A two-dimensional (2D) nanosheet of SiTe in Cmc21 (3 monolayers) was studied in rev-vdW-DF2, where its energy of cleavage equals 0.4 J/m2.
Neutral antisite Cu on the Au sublattice in AuCu7 in Fm-3m (32-site supercell) was studied in optB86b-vdW, where its average DOS within approximately ±0.4 eV of the Fermi level equals 0.312 states/eV per atom.
Within SG4, Ba4Ti3O10 in Fmm2 is found to have a calculated largest energy gap near the Fermi level of 2.315 eV and a calculated occupied-unoccupied gap of 2.315 eV.
LaIrAl (010) in Pnma (film 4.2 angstroms in thickness) was studied in PBEsol, where its average DOS within approximately ±0.2 eV of the Fermi level equals 0.649 states/eV per atom.
Neutral interstitial O in Nb2Rh3Ni3 in Pmmm (32-site supercell) was studied in HSE03, where its average DOS within approximately ±0.4 eV of the Fermi level equals 0.425 states/eV per atom.
Zr5Si3N in P63/mcm was studied in r2SCAN, where its a-axis length equals 7.924 Å and its c-axis lattice parameter equals 5.608 Å.
Within HISS, a neutral missing O atom (site 1 of 3) in Sr2ZrTaO6 in P-1 (30-site supercell) is found to have an average DOS within approximately ±0.4 eV of the Fermi level of 0.206 states/eV per atom.
Fe substituting for Bi (7-fold site) in BiNbO4 in P-1 (1 in 4) was studied in r²SCAN+rVV10, where its total magnetic moment per cell equals 5 Bohr magnetons and its largest atomic spin magnetic moment equals 3.962 Bohr magnetons.